At the DFT-HSE06 level, ordered In0.5Ga0.5P0.5Sb0.5 (No. 6) (remark: doubtful: it includes the strain energy of another functional's geometry) shows a mixing enthalpy with respect to R3m In2PSb and R3m Ga2PSb of 20.12 meV per atom.